Calculated properties

When RbKMg6Cd2P6 (Fmm2) is calculated with mBEEF, the ΔH_mix relative to KMg₃CdP₃ (Pmm2) and RbMg₃CdP₃ (Pmm2) is 0.666 meV/atom.